Calculated properties

- AlBiO₄ (No. 65), neutral Al monovacancy (V_Al), 24-atom simulation cell: GGA-PBEsol total spin moment m_s of the cell 2.969 Bohr magnetons, largest on-site spin moment 0.456 Bohr magnetons
- SrPtAl₃ (No. 42): HSE volume per atom 21 A^3/atom